Simulation summary

Task: estimate the r2SCAN meta-GGA result for the (102) surface of chalcopyrite AgGaS2 (I-42d) (ending in S over Ag2Ga2S2).
Answer: surface energy 0.50 J m-2

Task: estimate the r2SCAN meta-GGA result for a (001)-oriented surface of Be2Sn2As3P (#5) (outermost layer half a layer of P, subsurface Be).
Answer: surface energy 0.98 J m-2

Q: What does r2SCAN meta-GGA give for a (11-20)-oriented surface of ZnO (#186) (outermost layer ZnO, subsurface ZnO)?
A: The surface energy is 1.15 J m-2.

Task: estimate the r2SCAN meta-GGA result for a (101)-oriented surface of SrNi2Ge2 (#139) (outermost layer half a layer of Sr, subsurface Ni).
Answer: surface energy 1.16 J m-2

Task: estimate the r2SCAN+U result for a (101)-oriented surface of MnNbF6 (#2) (outermost layer F, subsurface 2 F).
Answer: surface energy 0.25 J m-2

Task: estimate the r2SCAN meta-GGA result for the (211) surface of BaNi2P4 (I4/mmm) (ending in NiP over BaP2).
Answer: surface energy 0.65 J m-2

Task: estimate the r2SCAN meta-GGA result for a (001)-oriented surface of KBe2B3O7 (#15) (outermost layer O, subsurface Be).
Answer: surface energy 0.29 J m-2

Q: What does r2SCAN meta-GGA give for a (110)-oriented surface of PtAlSi (#216) (outermost layer PtAlSi, subsurface PtAlSi)?
A: The surface energy is 1.53 J m-2.

Q: What does r2SCAN meta-GGA give for the (10-11) surface of Cu2MnTi3S8 (R-3m) (ending in half a plane of Ti over Cu)?
A: The surface energy is 0.82 J m-2.

Q: What does r2SCAN+U+rVV10 give for the (001) surface of K2CoCl4 (P21/c) (ending in K over Cl)?
A: The surface energy is 0.26 J m-2.

Q: What does r2SCAN meta-GGA give for the (103) surface of Ta3Pd2 (I4/mmm) (ending in half a plane of Ta over Ta and Pd)?
A: The surface energy is 2.62 J m-2.

Q: What does r2SCAN meta-GGA give for a (101)-oriented surface of HfCo2Si2 (#139) (outermost layer Si, subsurface Co)?
A: The surface energy is 2.67 J m-2.